We ran r²SCAN on CaAu<sub>4</sub>As<sub>2</sub> [R-3m] and found that its V/N is 20.1 Å^3/atom.

We ran GGA-PBEsol on Co5GaAl4 [P4/mmm] and found that its V/N is 11.3 Å^3/atom.